Simulation summary

S solute at the Σ3 (112)[11̄0] STGB in fcc Cu, Cu substitutional site, 2.5 Å off the boundary plane, 1 solute/0.63 nm² by r²SCAN (remark: this method missed its lab check) → segregation energy relative to a substitutional site in bulk Cu (negative = favorable segregation) -0.29 eV